First-principles data

freestanding polar orthorhombic (Pmn2_1) HfO₂ (110) slab with 5 cation layers, planes indexed using lattice constants 3.4, 5.1, 3.8 Å, after adsorption of 4 H₂O on each face of the 47 Å² cell | r2SCAN on r2SCAN+rVV10 geometries (remark: not checked against measurements) | relative energy (references: bulk monoclinic P21/c and free H₂O, 0 K): 12.6 meV per cation | relative energy of the parent bulk polymorph, referenced to bulk monoclinic P21/c: 125.0 meV per cation
slab model of the monoclinic ZrO₂ (-111) surface (P21/c, free-standing, 8 cation layers), 4 H₂O(ads) per side per cell, cell area 44 Å² | r2SCAN+rVV10 (remark: not checked against measurements) | relative energy (references: bulk monoclinic P21/c and free H₂O, 0 K): -68.5 meV per cation
slab model of the monoclinic Hf₀.₅Zr₀.₅O₂ (110) surface (P21/c, free-standing, 8 cation layers), Hf/Zr alternating plane by plane, after adsorption of 2 H₂O per side per 38 Å² cell | r2SCAN on r2SCAN+rVV10 geometries (remark: not checked against measurements) | relative energy (references: bulk monoclinic P21/c and free H₂O, 0 K): 53.4 meV per cation | relative energy of the parent bulk polymorph, referenced to bulk monoclinic P21/c: 0.3 meV per cation